Calculated properties

formula	system	functional	remark	result
C replacing O, plus added H, near the interface of an amorphous SiO2 layer on amorphous InGaZnO4	distance from interface 2 into the amorphous InGaZnO4: 6.4 Å	DFT (r2SCAN)	one site in one model; one charge is only metastable; the glass itself may hold the carrier; includes a wider rearrangement of the stack; an unsure charge correction; its depth differs with its charge; the same calculation in HSE06 missed its lab check	thermodynamic transition level ε(+6/+5) relative to the valence band maximum of amorphous InGaZnO4 -0.73 eV; thermodynamic transition level ε(+5/+3) relative to the valence band maximum of amorphous InGaZnO4 1.95 eV
C replacing O, plus added H, near the interface of an amorphous Al2O3 layer on amorphous InGaZnO4	distance from interface 1 into the amorphous InGaZnO4: 1.2 Å	HISS	one site in one model; a metastable level in HSE06; the passivant doesn't stay bonded at the defect; includes a wider rearrangement of the stack; an unsure charge correction; its depth differs with its charge; the same calculation in HSE06 missed its lab check	thermodynamic transition level ε(+6/+5) relative to the valence band maximum of amorphous InGaZnO4 1.40 eV
extra O atom at an interstitial site near the amorphous HfO2/amorphous InGaZnO4 interface	3.8 Å deep into amorphous HfO2 (interface 1), Q = +2 bonded to 3 Hf, Q = -2 bonded to 1 Ga + 2 Hf + 1 In	TASK	one site in one model; one charge is only metastable; the defect moves or rebonds away from this site; the same calculation in HSE06 missed its lab check	thermodynamic transition level ε(+1/0) relative to the valence band maximum of amorphous InGaZnO4 -0.13 eV